First-principles data

Within DFT (r2SCAN), cubic potassium gallium hydride (F-43m) is found to have a density of 1.925 g/cm³, a mean distance to the nearest neighbour of 1.820 Å, a lattice constant a of 7.302 Å and a mean distance from the K site to its 12 nearest neighbours of 3.028 Å. triclinic RbTlSiSe3 (P1) was studied in DFT (r2SCAN), where its density equals 4.783 g/cm³, its mean distance to the nearest neighbour equals 2.590 Å, its lattice constant a equals 7.121 Å, its lattice constant b equals 7.271 Å, its lattice constant c equals 8.902 Å and its mean distance from Tl to its 8 nearest neighbours equals 3.580 Å. monoclinic nickel metavanadate (C2/m) was studied in DFT (PBEsol), where its density equals 3.857 g/cm³, its mean distance to the nearest neighbour equals 1.720 Å, its lattice constant a equals 9.631 Å, its lattice constant b equals 3.226 Å, its lattice constant c equals 7.111 Å and its β of the conventional cell equals 91.15 °. orthorhombic Cd5SSe3Te (Imm2) was studied in DFT (r2SCAN), where its density equals 5.431 g/cm³, its mean distance to the nearest neighbour equals 2.650 Å, its lattice constant a equals 4.372 Å, its lattice constant b equals 4.373 Å, its lattice constant c equals 30.66 Å and its mean distance from the Cd site to its 4 nearest neighbours equals 2.672 Å. trigonal TiAs2O6F2 (P-3) was studied in HSE06+D3, where its density equals 3.512 g/cm³, its mean distance to the nearest neighbour equals 1.694 Å, its lattice constant a equals 5.201 Å, its lattice constant c equals 6.695 Å and its mean distance from the As site to its 4 nearest neighbours equals 1.672 Å. rhombohedral lutetium tantalum oxide Lu6TaO12 (R-3) was studied in DFT (r2SCAN), where its density equals 9.767 g/cm³, its mean distance to the nearest neighbour equals 2.091 Å, its lattice constant a equals 9.599 Å, its lattice constant c equals 9.093 Å and its mean distance from Lu to its 6 nearest neighbours equals 2.235 Å. Within DFT (r2SCAN), SnSiS4 (I-4) is found to have a density of 2.997 g/cm³, a mean distance to the nearest neighbour of 2.176 Å, a lattice constant a of 5.746 Å, a lattice constant c of 9.233 Å and a mean distance from the Sn site to its 4 nearest neighbours of 2.422 Å. Within DFT (r2SCAN), orthorhombic W3S8O (Cmmm) is found to have a density of 4.336 g/cm³, a mean distance to the nearest neighbour of 2.269 Å, a lattice constant a of 9.101 Å, a lattice constant b of 15.68 Å, a lattice constant c of 4.422 Å and a mean distance from O to its 2 nearest neighbours of 2.211 Å.